Relaxed structures from a DFT study of these cases, among others:
- the reaction 1/2 Br2(g) → Br(surface) on initially bare CoSi2(111), ending in a Si-Co-Si trilayer, after adsorbing 0.9 Br per nm²
- the reaction Br(g) → Br(surface) on initially bare CoSi2(111), ending in a Si-Co-Si trilayer, after adsorbing 0.9 Br per nm²
- the reaction HBr(g) → Br(surface) + 1/2 H2(g) on initially bare CoSi2(111), ending in a Si-Co-Si trilayer, after adsorbing 0.9 Br per nm²
- the removal of one surface atom as Co(g) on initially bare CoSi2(111), ending in a Si-Co-Si trilayer, after adsorbing 0.9 Br per nm²
- the removal of one surface atom as Co(g) on bare CoSi2(111), ending in a Si-Co-Si trilayer
- the reaction 1/2 Br2(g) → Br(surface) on initially bare CoSi2(111), ending in a Si-Co-Si trilayer, after adsorbing 3.6 Br per nm²
- the reaction Br(g) → Br(surface) on initially bare CoSi2(111), ending in a Si-Co-Si trilayer, after adsorbing 3.6 Br per nm²
- the reaction HBr(g) → Br(surface) + 1/2 H2(g) on initially bare CoSi2(111), ending in a Si-Co-Si trilayer, after adsorbing 3.6 Br per nm²

They can include metastable forms and reference structures, such as a clean host or a free molecule. Learned potentials proposed many of the starting structures, and made any amorphous part.

The starting surface (27 Co and 54 Si atoms), relaxed in r2SCAN+rVV10 with the first 27 atoms held:
81
Lattice="11.2586 0 0 -5.6293 9.7502 0 0 0 27" pbc="T T F"
Si 0 0 2
Si 3.753 0 2
Si 7.506 0 2
Si -1.876 3.25 2
Si 1.876 3.25 2
Si 5.629 3.25 2
Si -3.753 6.5 2
Si 0 6.5 2
Si 3.753 6.5 2
Co 0 2.167 2.766
Co 3.753 2.167 2.766
Co 7.506 2.167 2.766
Co -1.876 5.417 2.766
Co 1.876 5.417 2.766
Co 5.629 5.417 2.766
Co -3.753 8.667 2.766
Co 0 8.667 2.766
Co 3.753 8.667 2.766
Si 1.876 1.083 3.532
Si 5.629 1.083 3.532
Si 9.382 1.083 3.532
Si 0 4.333 3.532
Si 3.753 4.333 3.532
Si 7.506 4.333 3.532
Si -1.876 7.583 3.532
Si 1.876 7.583 3.532
Si 5.629 7.583 3.532
Si 0.005 2.162 5.042
Si 3.759 2.163 5.042
Si 7.511 2.164 5.041
Si -1.873 5.414 5.042
Si 1.882 5.414 5.043
Si 5.636 5.414 5.041
Si -3.748 8.663 5.041
Si 0.004 8.664 5.042
Si 3.759 8.664 5.041
Co 1.882 1.079 5.843
Co 5.635 1.081 5.845
Co 9.386 1.08 5.844
Co 0.004 4.33 5.843
Co 3.76 4.331 5.844
Co 7.51 4.331 5.844
Co -1.872 7.58 5.844
Co 1.882 7.582 5.843
Co 5.635 7.58 5.844
Si -1.873 3.247 6.635
Si 1.882 3.247 6.63
Si 5.635 3.247 6.637
Si -3.748 6.497 6.638
Si 0.005 6.498 6.631
Si 3.758 6.498 6.634
Si -5.625 9.747 6.635
Si -1.871 9.747 6.635
Si 1.881 9.748 6.636
Si 1.887 1.076 8.139
Si 5.64 1.078 8.139
Si 9.392 1.077 8.139
Si 0.009 4.326 8.139
Si 3.764 4.327 8.139
Si 7.516 4.328 8.139
Si -1.867 7.577 8.138
Si 1.887 7.578 8.138
Si 5.641 7.577 8.139
Co -1.868 3.245 8.93
Co 1.885 3.244 8.924
Co 5.639 3.245 8.933
Co -3.744 6.495 8.934
Co 0.009 6.494 8.926
Co 3.762 6.495 8.929
Co -5.62 9.744 8.931
Co -1.868 9.745 8.93
Co 1.885 9.745 8.931
Si 0.005 2.163 9.585
Si 3.759 2.163 9.586
Si 7.512 2.162 9.589
Si -1.871 5.413 9.588
Si 1.883 5.413 9.583
Si 5.635 5.414 9.59
Si -3.747 8.663 9.59
Si 0.006 8.663 9.585
Si 3.758 8.663 9.587

The surface at one coverage (1 Br, 27 Co and 54 Si atoms), relaxed in r2SCAN+rVV10 with the first 27 atoms held:
82
Lattice="11.2586 0 0 -5.6293 9.7502 0 0 0 27" pbc="T T F"
Si 0 0 2
Si 3.753 0 2
Si 7.506 0 2
Si -1.876 3.25 2
Si 1.876 3.25 2
Si 5.629 3.25 2
Si -3.753 6.5 2
Si 0 6.5 2
Si 3.753 6.5 2
Co 0 2.167 2.766
Co 3.753 2.167 2.766
Co 7.506 2.167 2.766
Co -1.876 5.417 2.766
Co 1.876 5.417 2.766
Co 5.629 5.417 2.766
Co -3.753 8.667 2.766
Co 0 8.667 2.766
Co 3.753 8.667 2.766
Si 1.876 1.083 3.532
Si 5.629 1.083 3.532
Si 9.382 1.083 3.532
Si 0 4.333 3.532
Si 3.753 4.333 3.532
Si 7.506 4.333 3.532
Si -1.876 7.583 3.532
Si 1.876 7.583 3.532
Si 5.629 7.583 3.532
Si -0.009 2.163 5.047
Si 3.781 2.151 5.042
Si 7.508 2.163 5.035
Si -1.875 5.416 5.035
Si 1.875 5.427 5.047
Si 5.634 5.403 5.04
Si -3.738 8.669 5.04
Si 0.004 8.667 5.035
Si 3.752 8.668 5.043
Co 1.891 1.088 5.83
Co -0.001 4.334 5.842
Co 3.757 4.318 5.83
Co 7.511 4.328 5.836
Co -1.869 7.582 5.836
Co 5.634 7.581 5.831
Co 5.655 1.069 5.865
Co 9.366 1.073 5.87
Co 1.878 7.603 5.87
Si 0.01 0.001 6.584
Si -1.874 3.249 6.638
Si 1.877 3.25 6.628
Si 5.637 3.243 6.635
Si -3.738 6.492 6.619
Si 0.002 6.499 6.639
Si 3.757 6.491 6.584
Si -1.867 9.747 6.634
Si 7.506 0 6.716
Si 1.892 1.086 8.12
Si 0.005 4.33 8.136
Si 3.758 4.319 8.12
Si 7.516 4.337 8.121
Si 5.69 7.548 8.114
Si -1.874 7.572 8.121
Si 5.649 1.072 8.16
Si 9.379 1.069 8.165
Si 1.888 7.593 8.165
Co 3.755 0.008 8.933
Co -1.866 3.237 8.938
Co 1.884 3.246 8.926
Co 5.622 3.244 8.934
Co -3.728 6.485 8.923
Co 0.017 6.497 8.938
Co 3.778 6.492 8.864
Co -5.611 9.732 8.864
Co 7.49 0.009 9.096
Si 3.845 8.613 9.527
Si 0.019 2.158 9.562
Si 3.74 2.174 9.596
Si 7.499 2.262 9.568
Si -1.863 5.409 9.608
Si 1.894 5.404 9.562
Si 5.645 5.413 9.576
Si -0.085 8.625 9.569
Si -3.742 8.655 9.575
Br 2.652 9.305 11.432

The surface at one coverage (4 Br, 27 Co and 54 Si atoms), relaxed in r2SCAN+rVV10 with the first 27 atoms held:
85
Lattice="11.2586 0 0 -5.6293 9.7502 0 0 0 27" pbc="T T F"
Si 0 0 2
Si 3.753 0 2
Si 7.506 0 2
Si -1.876 3.25 2
Si 1.876 3.25 2
Si 5.629 3.25 2
Si -3.753 6.5 2
Si 0 6.5 2
Si 3.753 6.5 2
Co 0 2.167 2.766
Co 3.753 2.167 2.766
Co 7.506 2.167 2.766
Co -1.876 5.417 2.766
Co 1.876 5.417 2.766
Co 5.629 5.417 2.766
Co -3.753 8.667 2.766
Co 0 8.667 2.766
Co 3.753 8.667 2.766
Si 1.876 1.083 3.532
Si 5.629 1.083 3.532
Si 9.382 1.083 3.532
Si 0 4.333 3.532
Si 3.753 4.333 3.532
Si 7.506 4.333 3.532
Si -1.876 7.583 3.532
Si 1.876 7.583 3.532
Si 5.629 7.583 3.532
Si 0.002 2.165 5.027
Si 3.739 2.174 5.04
Si 7.514 2.15 5.037
Si -1.855 5.41 5.041
Si 1.878 5.413 5.037
Si 5.612 5.412 5.05
Si -3.776 8.696 5.04
Si 0.035 8.673 5.026
Si 3.753 8.697 5.026
Co 5.629 1.076 5.817
Co 7.517 4.324 5.85
Co -1.863 7.601 5.793
Co 1.911 7.583 5.835
Co 1.861 1.095 5.884
Co 9.399 1.095 5.877
Co 0.01 4.316 5.875
Co 3.738 4.34 5.887
Co 5.599 7.594 5.857
Si -3.744 6.519 6.472
Si 3.756 0.016 6.614
Si 7.508 0.006 6.617
Si 5.625 3.237 6.6
Si 0.013 6.509 6.552
Si -1.858 3.242 6.66
Si 1.878 3.245 6.688
Si 3.746 6.495 6.684
Si 5.628 9.748 6.679
Si 5.622 1.069 8.083
Si 7.567 4.276 8.125
Si -0.003 4.371 8.145
Si -1.842 7.641 8.054
Si 1.874 7.61 8.101
Si 5.624 7.568 8.129
Si 1.886 1.084 8.163
Si 9.376 1.1 8.152
Si 3.744 4.34 8.174
Co -3.723 6.485 8.727
Co -0.003 6.544 8.834
Co 3.752 0.005 8.942
Co 7.495 0.01 8.932
Co 5.641 3.263 8.891
Co -1.854 3.235 9.045
Co 1.863 3.24 9.042
Co 5.629 9.669 9.042
Co 3.737 6.513 9.061
Si 0.003 2.124 9.475
Si 3.843 2.131 9.549
Si 5.736 5.391 9.471
Si -1.869 5.527 9.481
Si 1.802 5.499 9.532
Si -3.675 8.579 9.475
Si 3.662 8.695 9.482
Si 7.419 2.126 9.55
Si -0.009 8.676 9.589
Br 0.014 0.816 11.421
Br -1.98 4.148 11.39
Br 1.829 4.077 11.42
Br 4.713 6.253 11.396

A gas (3 Br and 1 Co atoms, net moment 4 μB), relaxed in r2SCAN+rVV10:
4
pbc="F F F"
Co 0 0 -0.001
Br 2.22 -0.028 0.044
Br -1.086 1.937 0.001
Br -1.135 -1.909 -0.044

The surface at one coverage (9 Br, 27 Co and 54 Si atoms), relaxed in r2SCAN+rVV10 with the first 27 atoms held:
90
Lattice="11.2586 0 0 -5.6293 9.7502 0 0 0 27" pbc="T T F"
Si 0 0 2
Si 3.753 0 2
Si 7.506 0 2
Si -1.876 3.25 2
Si 1.876 3.25 2
Si 5.629 3.25 2
Si -3.753 6.5 2
Si 0 6.5 2
Si 3.753 6.5 2
Co 0 2.167 2.766
Co 3.753 2.167 2.766
Co 7.506 2.167 2.766
Co -1.876 5.417 2.766
Co 1.876 5.417 2.766
Co 5.629 5.417 2.766
Co -3.753 8.667 2.766
Co 0 8.667 2.766
Co 3.753 8.667 2.766
Si 1.876 1.083 3.532
Si 5.629 1.083 3.532
Si 9.382 1.083 3.532
Si 0 4.333 3.532
Si 3.753 4.333 3.532
Si 7.506 4.333 3.532
Si -1.876 7.583 3.532
Si 1.876 7.583 3.532
Si 5.629 7.583 3.532
Si -0.011 2.158 5.008
Si 3.742 2.158 5.008
Si 7.495 2.158 5.008
Si -1.887 5.408 5.008
Si 1.866 5.408 5.008
Si 5.619 5.408 5.008
Si -3.764 8.658 5.008
Si -0.011 8.658 5.008
Si 3.742 8.658 5.008
Co 1.859 1.069 5.887
Co 5.611 1.069 5.887
Co 9.364 1.069 5.887
Co -0.018 4.319 5.887
Co 3.735 4.319 5.887
Co 7.488 4.319 5.887
Co -1.894 7.569 5.887
Co 1.859 7.569 5.887
Co 5.611 7.569 5.887
Si 1.874 3.244 6.407
Si 5.627 3.243 6.407
Si 9.38 3.243 6.407
Si -0.002 6.494 6.407
Si 3.751 6.494 6.407
Si 7.504 6.494 6.407
Si -1.879 9.744 6.407
Si 1.874 9.744 6.407
Si 5.627 9.744 6.407
Si 2.628 1.509 8.148
Si 6.381 1.509 8.148
Si 10.134 1.509 8.148
Si 0.752 4.76 8.148
Si 4.505 4.76 8.148
Si 8.258 4.759 8.148
Si -1.124 8.009 8.148
Si 2.629 8.01 8.148
Si 6.381 8.009 8.148
Co 0.768 0.436 8.442
Co 4.521 0.436 8.443
Co 8.274 0.436 8.443
Co -1.108 3.686 8.443
Co 2.645 3.686 8.443
Co 6.398 3.686 8.443
Co -2.984 6.936 8.443
Co 0.768 6.936 8.443
Co 4.521 6.936 8.443
Si 0.777 2.611 9.447
Si 4.53 2.611 9.447
Si 8.282 2.611 9.447
Si -1.1 5.861 9.447
Si 2.653 5.861 9.447
Si 6.406 5.861 9.447
Si -2.976 9.111 9.447
Si 0.777 9.111 9.447
Si 4.53 9.111 9.447
Br 0.709 2.565 11.654
Br 4.462 2.566 11.654
Br 8.214 2.565 11.654
Br -1.168 5.816 11.654
Br 2.585 5.816 11.654
Br 6.338 5.815 11.654
Br -3.045 9.066 11.654
Br 0.709 9.065 11.654
Br 4.462 9.066 11.654

The surface at one coverage (14 Br, 27 Co and 54 Si atoms), relaxed in r2SCAN+rVV10 with the first 27 atoms held:
95
Lattice="11.2586 0 0 -5.6293 9.7502 0 0 0 27" pbc="T T F"
Si 0 0 2
Si 3.753 0 2
Si 7.506 0 2
Si -1.876 3.25 2
Si 1.876 3.25 2
Si 5.629 3.25 2
Si -3.753 6.5 2
Si 0 6.5 2
Si 3.753 6.5 2
Co 0 2.167 2.766
Co 3.753 2.167 2.766
Co 7.506 2.167 2.766
Co -1.876 5.417 2.766
Co 1.876 5.417 2.766
Co 5.629 5.417 2.766
Co -3.753 8.667 2.766
Co 0 8.667 2.766
Co 3.753 8.667 2.766
Si 1.876 1.083 3.532
Si 5.629 1.083 3.532
Si 9.382 1.083 3.532
Si 0 4.333 3.532
Si 3.753 4.333 3.532
Si 7.506 4.333 3.532
Si -1.876 7.583 3.532
Si 1.876 7.583 3.532
Si 5.629 7.583 3.532
Si -0.005 2.164 5.025
Si 3.747 2.17 5.034
Si 7.509 2.163 5.038
Si -1.871 5.417 5.03
Si 1.876 5.418 5.041
Si 5.622 5.422 5.022
Si -3.76 8.667 5.039
Si 0.005 8.664 5.022
Si 3.749 8.662 5.041
Co 5.63 1.085 5.842
Co 7.511 4.336 5.842
Co -1.872 7.582 5.845
Co 1.874 1.088 5.859
Co 9.377 1.076 5.877
Co -0.003 4.331 5.85
Co 3.752 4.334 5.862
Co 1.879 7.583 5.873
Co 5.619 7.582 5.88
Si 0.002 0.007 6.518
Si -1.872 3.246 6.512
Si 1.873 3.252 6.519
Si 5.633 3.251 6.486
Si -3.754 6.5 6.481
Si 0.001 6.495 6.505
Si 3.75 6.492 6.539
Si -1.869 9.746 6.486
Si 1.861 9.742 6.526
Si 9.173 0.924 8.141
Si 2.092 0.975 8.114
Si 5.606 1.302 8.09
Si 3.571 4.212 8.131
Si 7.691 4.235 8.09
Si -0.009 4.514 8.108
Si -2.084 7.454 8.095
Si 5.565 7.845 8.148
Si 2.07 7.482 8.15
Co -0.009 0.265 8.807
Co -1.724 3.11 8.818
Co 1.717 3.127 8.816
Co 5.645 3.489 8.774
Co 3.936 6.383 8.846
Co 7.269 6.407 8.755
Co -0.03 6.701 8.777
Co -1.669 9.604 8.759
Co 1.652 9.638 8.839
Si 7.47 2.163 9.422
Si -3.76 8.674 9.418
Si -1.912 5.408 9.484
Si 1.857 5.407 9.466
Si 3.801 2.131 9.565
Si 3.735 8.68 9.658
Br 0.034 2.227 10.311
Br 5.654 5.409 10.313
Br -0.071 8.647 10.359
Br -3.698 8.988 11.629
Br -2.146 5.328 11.722
Br 1.523 5.39 11.665
Si 4.492 1.961 11.94
Br 6.88 2.079 11.885
Si 3.779 8.755 12.15
Br 10.071 0.948 13.041
Br 4.169 3.854 13.061
Br 5.023 7.211 13.16
Br 1.825 8.489 13.165
Si 4.171 0.644 13.96
Br -1.394 8.186 14.073
Br 2.165 1.226 14.692
Br 5.709 1.378 15.378

The surface at one coverage (18 Br, 27 Co and 54 Si atoms, net moment 3.1 μB), relaxed in r2SCAN+rVV10 with the first 27 atoms held:
99
Lattice="11.2586 0 0 -5.6293 9.7502 0 0 0 27" pbc="T T F"
Si 0 0 2
Si 3.753 0 2
Si 7.506 0 2
Si -1.876 3.25 2
Si 1.876 3.25 2
Si 5.629 3.25 2
Si -3.753 6.5 2
Si 0 6.5 2
Si 3.753 6.5 2
Co 0 2.167 2.766
Co 3.753 2.167 2.766
Co 7.506 2.167 2.766
Co -1.876 5.417 2.766
Co 1.876 5.417 2.766
Co 5.629 5.417 2.766
Co -3.753 8.667 2.766
Co 0 8.667 2.766
Co 3.753 8.667 2.766
Si 1.876 1.083 3.532
Si 5.629 1.083 3.532
Si 9.382 1.083 3.532
Si 0 4.333 3.532
Si 3.753 4.333 3.532
Si 7.506 4.333 3.532
Si -1.876 7.583 3.532
Si 1.876 7.583 3.532
Si 5.629 7.583 3.532
Si 3.767 2.148 5.013
Si 0.023 2.163 5.028
Si 7.472 2.185 5.02
Si -1.862 5.398 5.013
Si 1.842 5.435 5.02
Si 5.652 5.413 5.028
Si 3.767 8.648 5.013
Si -3.787 8.685 5.02
Si 0.023 8.663 5.028
Co 9.402 1.054 5.75
Co 3.773 4.304 5.75
Co -1.856 7.554 5.75
Co 1.872 1.074 5.985
Co 5.62 1.119 5.972
Co 7.501 4.324 5.985
Co -0.009 4.369 5.972
Co 1.872 7.574 5.985
Co 5.62 7.619 5.972
Si 7.516 0.034 6.442
Si 9.393 3.175 6.414
Si 1.886 3.284 6.442
Si 3.763 6.425 6.414
Si -3.743 6.534 6.442
Si -1.866 9.675 6.414
Si 11.22 0.061 6.659
Si 5.59 3.311 6.659
Si -0.039 6.561 6.659
Si 9.213 1.04 8.001
Si 3.584 4.29 8.001
Si -2.046 7.54 8.001
Si 4.762 1.365 8.173
Si -0.867 4.615 8.173
Si 4.762 7.865 8.173
Si 1.492 1.649 8.257
Si 7.122 4.899 8.257
Si 1.492 8.149 8.257
Co 3.022 0.005 8.499
Co 6.9 0.677 8.548
Co 8.651 3.255 8.499
Co 1.27 3.927 8.548
Co 3.022 6.505 8.499
Co 6.9 7.177 8.548
Co 11.046 0.194 8.941
Co 5.417 3.444 8.941
Co -0.212 6.694 8.941
Si -0.535 2.542 9.397
Si 5.094 5.792 9.397
Si -0.535 9.042 9.397
Br 7.365 2.244 10.316
Br 1.736 5.494 10.316
Br -3.894 8.744 10.316
Br 4.309 3.076 11.318
Br -1.32 6.327 11.318
Br 4.308 9.577 11.318
Si -0.633 1.969 11.699
Si 4.997 5.219 11.699
Si -0.632 8.469 11.699
Br 1.487 1.85 12.307
Br 7.116 5.1 12.307
Br 1.487 8.35 12.307
Si 9.687 2.415 13.871
Si 4.058 5.665 13.871
Si -1.571 8.915 13.871
Br 7.606 1.731 14.049
Br 1.977 4.982 14.049
Br -3.652 8.232 14.049
Br 4.169 1.278 14.5
Br -1.461 4.528 14.5
Br 4.168 7.778 14.5
Br -0.37 1.288 15.353
Br 5.259 4.538 15.353
Br -0.37 7.788 15.353
